Calculated properties

With r2SCAN on HSE06 geometries, we obtain for the oxygen-iron pair (O_N–Fe_Ga) in wurtzite gallium mononitride (charge +1, spin 5/2, about Cs symmetry, nucleus: Fe with 3 N at 1.94 Å and 1 O at 2.03 Å, part of the defect and with the most spin) a net spin on the atom (in its Voronoi cell) of 4.007 electrons.
Calculations on gaseous SnCl2(OEt) (name: dichloro(ethoxo)tin) with G0W0@ωB97X-D3(BJ)//ωB97X-D3(BJ) (remark: not checked against measurements) yield a binding energy of occupied level 7 (counted from the highest, with levels of like energy grouped) of 12.0 eV, a binding energy of occupied level 8 (counted from the highest, with levels of like energy grouped) of 12.2 eV, a binding energy of occupied level 9 (counted from the highest, with levels of like energy grouped) of 12.3 eV, a binding energy of occupied level 10 (counted from the highest, with levels of like energy grouped) of 12.5 eV, a binding energy of occupied level 11 (counted from the highest, with levels of like energy grouped) of 13.0 eV and a binding energy of occupied level 12 (counted from the highest, with levels of like energy grouped) of 13.4 eV.
Calculations on the germanium-calcium pair (Ge_Y–Ca_Y) in cubic yttrium sesquioxide (charge +1, spin 1/2, on the Y site with 6 O at a mean 2.28 Å and the Y site with 6 O at a mean 2.28 Å, about C1 symmetry, nucleus: O with 4 Y at 2.20 to 2.36 Å, 2.75 Å from the atom with the most spin) with HSE06 yield a net p spin on the atom (in its PAW sphere) of 0.056 electrons.
With DD-PBE0 on HSE06 geometries, we obtain for the hydrogen-scandium pair (Hᵢ–Sc_Al) in 2H-aluminium nitride (charge 0, spin 1/2, about Cs symmetry, nucleus: Al with 4 N at 1.87 to 1.89 Å, 3.98 Å from the atom with the most spin) (remark: this charge is never the stable one) a quadrupole coupling eQVzz/h of ²⁷Al of 1.48 MHz and a net spin on the atom (in its Voronoi cell) of 0.011 electrons.
Calculations on one impact of a neutral 5 eV H atom on substrate-free single-layer h-BN (incident along the normal, aimed at a point 0.1 Å from the highest B atom, on a line that passes 0.10 Å from B at the top and 1.38 Å from N at the top, slab at 0 K) with r2SCAN molecular dynamics (remark: not checked against measurements; one trajectory, not a mean) yield a kinetic energy of the reflected H of 4.27 eV, a share of its energy that the reflected H keeps of 85.4 %, an exit angle of the reflected H (from the normal) of 8 degrees and a scattering angle of the reflected H (from its incident direction) of 172 degrees.
Calculations on an O vacancy near the interface of amorphous Al2O3 on monolayer MoS2 (2.8 Å into the amorphous Al2O3 from interface 2, at a site bonded to 3 Al) with HSE06+D3(BJ) (remark: one site in one model; one charge is only metastable; a nearby site is lower; a lower state of another sort isn't counted; includes a wider rearrangement of the stack; a lower structure may be missing; this method missed its lab check; includes rebonding) yield a vertical level above valence band of monolayer MoS2 (charge +1 to +2) of 0.59 eV, a relaxation energy after the vertical transition (charge +1 to +2) of 1.84 eV and a mass-weighted displacement ΔQ between the charge states (+2/+1) of 17.0 amu^½ Å.
Calculations on the band of the symmetric Mo-C stretch of CH3 bonded to three Mo (one mode per cell) at the reacting site after the step AlMe3 → AlMe2* + Me* on clean (110) surface of molybdenum (1.1 nm² surface cell) with rev-vdW-DF2 (remark: the product may have lower forms) yield a mean length of the stretching bonds of 2.342 Å.
With HSE06 on r2SCAN geometries, we obtain for a Ga atom (bonded to 5 O; 2.38 Å from the defect) at interstitial H (charge -1; as a hydroxyl; nearest metals Zn at 2.4 Å, Ga at 2.4 Å, Ga at 2.5 Å, Ga at 2.7 Å and In at 2.9 Å) in amorphous In-Ga-Zn-O (In:Ga:Zn = 3:2:1) (remark: such values missed their lab check; a learned potential made the glass; metals trap two of the electrons, and in HSE06 such forms are almost never as stable as charge +1; includes a lasting rearrangement of the glass; the sign means little, as η is near 1) a quadrupole coupling C_Q of ⁷¹Ga of -21.7 MHz.
Calculations on F⁻-assisted Si–Ge bond oxidation by H₂O₂ in water for the SiH(GeH₃)₂-GeH₃ cluster model of SiGe (3 extra waters included explicitly, relative to the preassociated etchant at 1 M, multistep oxidation path) with r2SCAN-D4/SMD//B3LYP-D4 (remark: this method missed its lab check; ωB97M-V's barriers for Ge and SiGe are far above those from measured etch rates) yield a Gibbs energy barrier at 25 °C (largest rise from the reactants or any minimum reached first) of 71.4 kJ/mol and a log10 of the Eyring rate per bond in s⁻¹ (25 °C, 1 mol/L of preassociated etchant) of 0.3.
Calculations on an N atom (bonded to O and Co, and to Ir of the surface) of intact adsorbed Co(CO)3(NO) on Ir(111), with a quarter layer of O in fcc hollows (2×2) (coverage 0.98 per nm²) with r2SCAN ΔSCF on r2SCAN+rVV10 geometries (remark: its lab check passed, but had no case like this; partly dissociated, with a bond stretched by over 18%; at best metastable, as a reacted form is lower) yield a core-level N 1s binding energy (from the Fermi level, calibrated to one measured line) of 399.86 eV.
With r2SCAN+rVV10, we obtain for the ligand transfer F* + AlH(CH3)2 → H* + AlF(CH3)2, which hands H to a top Si atom (originally bonded to 3 O and 1 F) on amorphous SiO2 with 4.1 F per nm² (1.45 nm² cell) (remark: this method missed its lab check on barriers; a higher saddle may lie on the way; one patch of a glass that a learned potential made; the surface is metastable, as it has a lower form) an activation barrier (from the adsorbed state) of 0.38 eV, a transition-state energy (relative to the separated reactants) of -0.32 eV, a reverse barrier (from the adsorbed products) of 0.45 eV and an overall barrier (largest rise from any state to a later one, desorption included) of 0.38 eV.
With r2SCAN, we obtain for a Zn atom (bonded to 4 O; 2.63 Å from the defect) at an O vacancy with one H 3.6 Å away (charge -1; as H on metal; the missing O was bonded to 2 In and 1 Ga; the metals nearest to the vacant site are Zn at 1.5 Å, In at 1.9 Å, Zn at 2.1 Å, Zn at 2.6 Å and Ga at 3.0 Å) in non-crystalline InGaZnO₄ formed by cooling at 270 kelvin per picosecond (remark: such values missed their lab check; a learned potential made the glass; metals trap two of the electrons, and in HSE06 such forms are almost never as stable as charge +1; includes a lasting rearrangement of the glass) a quadrupole coupling C_Q of ⁶⁷Zn of 35.6 MHz and a field-gradient asymmetry η of 0.43.
Calculations on the band of the symmetric C-H stretch of CH3 bonded to N (3 modes per cell) at the reacting site before the step N-Hf(NH2)(NMe2)2* + NH3 → N-Hf(NH2)2(NMe2)* + HNMe2 (earlier: Hf(NMe2)4 binds at N-H and loses NMe2 as HNMe2, then NH3 replaces the grafted group's NMe2 with NH2, releasing HNMe2) on (0001) surface of β-Si₃N₄ bearing 6.0 NH₂ and 6.0 NH per square nanometer (1.5 nm² surface cell) with PBEsol (remark: not checked against measurements; rough, from few k-points) yield an infrared intensity (per cell, summed over both in-plane directions) of 540 km/mol.
With DD-PBE0 on HSE06 geometries, we obtain for Cd on Ga's site next to interstitial H in zinc-blende GaP (F-43m) (charge -1, spin 1/2, about C3v symmetry, nucleus: Ga with 4 P at 2.36 to 2.37 Å, 2.97 Å from the atom with the most spin, mean of 3 alike) (remark: this charge is never the stable one) a net spin on the atom (in its Voronoi cell) of 0.006 electrons.
With ωB97M-V/SMD//B3LYP-D4, we obtain for H₃PO₄ attack on a Hf(OH)₃-OHf(OH)₃ cluster representing HfO₂ with Hf–O bond rupture in aqueous medium (2 added explicit waters, c(etchant) = 1 mol/L, via initial addition of the new group to the metal) (remark: this method missed its lab check; in ωB97M-V/SMD it lies below a neighboring minimum, so is no barrier from that side; includes the metal's uptake of water; the metal may hold too few waters; forms with a further bridge, which can be much lower, were left out) a Gibbs energy of the second transition state relative to the separated reactants (H transfer, 25 °C) of -86.6 kJ/mol and a Gibbs energy of the fourth transition state relative to the separated reactants (Hf-O forms, 25 °C) of -135.9 kJ/mol.
With HSE06 on r2SCAN geometries, we obtain for an In atom (with a share of the trapped electrons; neighbours O at 2.08, 2.19, 2.31 and 2.38 Å; nearest metal Ga at 2.71 Å; 3.11 Å from the defect) at an O vacancy holding one H (charge -1; as H on metal; the missing O was bonded to 1 In and 2 Ga; nearest metals Ga at 1.9 Å, In at 2.0 Å, Ga at 2.5 Å, Zn at 2.7 Å and In at 3.1 Å) in amorphous In-Ga-Zn-O (In:Ga:Zn = 1:2:1) (remark: such values missed their lab check, which had only other elements; a learned potential made the glass; metals trap two of the electrons, and in HSE06 such forms are almost never as stable as charge +1; includes a lasting rearrangement of the glass) a quadrupole coupling C_Q of ¹¹⁵In of -338 MHz and a field-gradient asymmetry η of 0.48.
With PBEsol on HSE06 geometries, we obtain for the iron-gold pair (Feᵢ–Au_Si) in diamond cubic elemental silicon (Fd3̄m, no. 227) (charge 0, spin 3/2, about Cs symmetry, nucleus: Au with 4 Si at 2.33 to 2.47 Å and 1 Fe at 2.56 Å, part of the defect, 2.56 Å from the atom with the most spin) (remark: another electronic state than HSE06's; not a gapped ground state in this method) a net spin on the atom (in its Voronoi cell) of 0.046 electrons.
With ωB97X-D3(BJ), we obtain for the TS of the protolysis WO(OH)Cl₃(g) + H₂O(g) → WO(OH)₂Cl₂(g) + HCl(g) (singlet pathway) a W-Cl distance (breaking bond) of 2.91 Å, a W-Cl Mayer bond order (breaking bond) of 0.34, a H-O distance (breaking bond) of 1.34 Å, a H-O Mayer bond order (breaking bond) of 0.31, a W-O distance (forming bond) of 2.04 Å and a W-O Mayer bond order (forming bond) of 0.72.
Calculations on a Ga atom (with a share of the trapped electrons; neighbours O at 1.93, 1.93 and 1.94 Å; nearest metal Zn at 2.47 Å; 1.46 Å from the defect) at an O vacancy (charge 0; the missing O was bonded to 2 Ga and 1 Zn; nearest metals Zn at 1.3 Å, Ga at 1.5 Å, Ga at 2.9 Å, Ga at 3.2 Å and Ga at 3.3 Å) in amorphous In-Ga-Zn-O (In:Ga:Zn = 1:4:1) with r2SCAN (remark: such values missed their lab check; a learned potential made the glass) yield a quadrupole coupling C_Q of ⁷¹Ga of -26.2 MHz and a field-gradient asymmetry η of 0.38.
With r2SCAN with a full core hole, we obtain for an O atom (of a hydroxyl; neighbours Ga at 1.91 Å (which has 4 O), In at 2.29 Å (6 O), In at 2.33 Å (6 O); H at 0.991 Å; 0.99 Å from the defect) at interstitial H (charge +1; as a hydroxyl; nearest metals Ga at 2.4 Å, Ga at 2.5 Å, In at 2.5 Å, Ga at 2.6 Å and In at 2.8 Å) in amorphous indium-gallium oxide (1:2 In:Ga) (1 eV broadening, energies calibrated against the measured ZnO peak) (remark: such values missed their lab check; a learned potential made the glass) an onset of the O K-edge absorption (where the cross-section reaches 0.25 Mb) of 533.93 eV, a centroid of the O K-edge absorption (over 528 to 548 eV) of 539.75 eV, a peak energy of the O K-edge absorption (1st of 3 peaks) of 535.5 eV, a peak energy of the O K-edge absorption (2nd of 3 peaks) of 537.2 eV and a peak energy of the O K-edge absorption (3rd of 3 peaks) of 539.2 eV.
Calculations on polar orthorhombic Hf₀.₅Zr₀.₅O₂ (space group 29) with a cation-site Sn fraction of 6.25% ((111) film with εxx = εyy = +2% in the film plane, one Hf₁₅Zr₁₅Sn₂O₆₄ SQS supercell, homogeneous reversal via space group Pbcm, O atoms traversing the cation planes) with PBEsol (remark: not checked against measurements) yield a switching barrier of 171.6 meV per formula unit, an energy of the reversed state relative to the start, with the dopants left in place of 4.0 meV per formula unit and a spontaneous polarization (half the charge switched along c) of 73.4 μC/cm².
Calculations on the recoil ejection of V from the surface of adsorbate-free VN(100) (V bonded to 5 N atoms of the slab and 0.33 Å lower than the highest atom, initial velocity along the outward normal, 0.67 nm² supercell, T = 0 K) with r2SCAN molecular dynamics (remark: not checked against measurements; r2SCAN probably overstates the slab's magnetism; the free atom's calculated spin isn't the real one's; from the kinematics of one elastic head-on hit from behind, so not a sputtering threshold) yield a minimum He ion energy to give the threshold recoil of 29.8 eV, a minimum Ne ion energy to give the threshold recoil of 9.91 eV, a minimum Ar ion energy to give the threshold recoil of 8.18 eV, a minimum Kr ion energy to give the threshold recoil of 8.57 eV, a minimum Xe ion energy to give the threshold recoil of 10.0 eV and a minimum electron energy to give the threshold recoil of 162 keV.
With r2SCAN + T-matrix and Boltzmann transport, we obtain for C on O's site in β-Ga2O3 (C2/m) (threefold (two tetrahedral Ga neighbors) O site, charge -1, 1 unpaired electron, no free-carrier scattering, 1e20 defects/cm³) (remark: this method missed its lab check on dopants that give free carriers; leaves out scattering by the defect's spin or reorientation; the longest shear waves are probably too slow) a mean phonon-defect scattering rate from the mass change alone (1 THz) of 0.00024 ns⁻¹.
Calculations on the reaction SiH4* → SiH3* + H* on Co/Si-terminated CoSi(100) precovered with 1.9 (EtCp) per nm² (1.56 nm² cell) with rev-vdW-DF2 (remark: the saddle has no imaginary mode on a rigid slab; the saddle is mainly another motion than the bond's breaking) yield a Si-H distance in the transition state (breaking bond) of 1.98 Å, a net Bader charge on the adsorbate in the transition state of -0.15 e and a zero-point correction to the forward barrier of -0.05 eV.
Calculations on the sodium-gallium pair (Na_Zn–Ga_Zn) in zincite (zinc monoxide) (most favourable atomic arrangement for each defect charge) with r2SCAN (remark: not checked against measurements) yield a lowest principal value of the elastic dipole (positive if it expands the crystal) (charge 0) of 3.1 eV, a middle principal value of the elastic dipole (positive if it expands the crystal) (charge 0) of 4.2 eV and a highest principal value of the elastic dipole (positive if it expands the crystal) (charge 0) of 5.1 eV.
Calculations on CH₃OH(ads) → CH₂OH(ads) + H(ads) on Rh(211) at a CO precoverage of 9.4 nm⁻² (supercell area of 1.07 nm²) with rev-vdW-DF2 (remark: not checked against measurements) yield a reaction energy (each species adsorbed separately) of 0.64 eV.
With RPBE//rev-vdW-DF2, we obtain for the reaction Ti(cyclo[CCHCHCHCHCH])(C6H6)* → Ti(C6H6)* + cyclo[CCHCHCHCHCH]* on Si/Ti-terminated C54-TiSi2(131) (axes a < b < c) (remark: this method puts whole depositions too far uphill) a reaction energy (each species adsorbed separately) of -0.13 eV.
Calculations on oxygen interstitial migration in titanium carbosilicide (Ti₃SiC₂) (P6₃/mmc, no. 194) (in its stable configuration O displaces C and occupies its site, in the direction of fastest diffusion, which lies in the (001) plane) with r2SCAN + harmonic transition-state theory (remark: not checked against measurements; the lowest interstitial has a host atom off its site, which may take a high barrier to reach; most of the impurity would be trapped at vacancies, so a measured diffusivity would be lower; reaching this path from the most stable site may cost more) yield a log10 of the diffusivity in m²/s (100 °C) of -22.7, a log10 of the diffusivity in m²/s (400 °C) of -15.5, a log10 of the diffusivity in m²/s (800 °C) of -12.2, an activation energy of diffusion (Arrhenius slope at 400 °C) of 1.19 eV and a log10 of the diffusion prefactor D0 in m²/s (400 °C) of -6.6.
Calculations on the silicon-silicon pair (Si_Zr–Si_Zr) in m-zirconium(IV) oxide (C1 geometry, q = +1) with PBEsol at r2SCAN's lattice yield a mean distance from Si to 4 O neighbours (for the defect's Si with the shorter distance to its nearest O, 72-site cell, one k-point) of 1.661 Å and a mean distance from Si to 3 O neighbours (for the defect's Si with the longer distance to its nearest O, 72-site cell, one k-point) of 1.801 Å.
Calculations on gaseous MgCl(NMe2) (name: chloro(dimethylamido)magnesium) with binary-encounter-Bethe (BEB) theory on G0W0 levels//ωB97X-D3(BJ) (remark: not checked against measurements) yield an electron-impact ionization rate coefficient (Maxwellian electrons, kT = 2 eV) of 5.8e-16 m³/s, an electron-impact ionization rate coefficient (Maxwellian electrons, kT = 3 eV) of 4e-15 m³/s, an electron-impact ionization rate coefficient (Maxwellian electrons, kT = 5 eV) of 2.4e-14 m³/s and an electron-impact ionization rate coefficient (Maxwellian electrons, kT = 10 eV) of 1.1e-13 m³/s.
Calculations on wurtzite-structure GaN containing 16.7 at.% calcium and 16.7 at.% hafnium relative to total cations ((0001) film, -2% biaxial strain, Ga₃₂Ca₈Hf₈N₄₈ SQS cell, homogeneous polarization switching via the h-BN-like structure) with HSE06 on r2SCAN+rVV10 geometries (remark: not checked against measurements) yield a switching barrier of 417.4 meV per formula unit.
With DD-PBE0 on HSE06 geometries, we obtain for Fe on Ge's site in rutile GeO2 (P42/mnm) (charge 0, spin 1, about D2h symmetry, nucleus: Fe with 6 O at 1.87 to 1.88 Å, part of the defect and with the most spin) a net spin on the atom (in its Voronoi cell) of 1.932 electrons.